Simulation summary

| Crystal | Symmetry | Case | Functional | Result |
|---|---|---|---|---|
| rhombohedral MnS2 | R-3m | +3.6% (0001) biaxial strain, out-of-plane dimension fixed | optB88-vdW | net magnetization 1.00 μB/atom |
| monoclinic Hg4Mg2SeTe5 | Cm | - | HSE06 hybrid DFT | cell volume per atom 33.6 A^3/atom |